DFT results

r²SCAN with half a core hole predicts that an O atom (neighbours Ga at 1.87 Å (which has 4 O), Zn at 1.88 Å (4 O), Ga at 2.07 Å (5 O), Zn at 2.20 Å (4 O)) in reduced-density amorphous InGaZnO₄ (ρ = 5.53 g cm⁻³) (non-defective cell, melt-quench realization 2, spectrum broadened by 1 eV, photon energies calibrated using the experimental ZnO peak) (remark: such values missed their lab check; a learned potential made the glass) has an O K-edge absorption onset at a cross section of 0.25 Mb of 532.45 eV, a centroid energy of the O K-edge absorption spectrum between 528 and 548 eV of 539.07 eV, an O K-edge XAS peak position (1st of 2 peaks) of 536.1 eV and an O K-edge XAS peak position (peak 2 of 2) of 540.8 eV.